Simulation summary

ordered Mg1.5Cd0.5Ge (space group Pn-3m, No. 224) / DFT (PBEsol) / enthalpy of mixing ΔH_mix from the Fm-3m end members Mg2Ge and Cd2Ge -7.307 meV atom⁻¹